Calculated properties

Compound & Symmetry & Method & Remark & ΔE_mix vs. P21/m LaZnHfAs3 and P21/m LaHgHfAs3 [meV atom⁻¹] \\
\hline
La2ZnHgHf2As6 & Pm & HSE & doubtful: the cell and its end members may not have kept one structure & -0.426 \\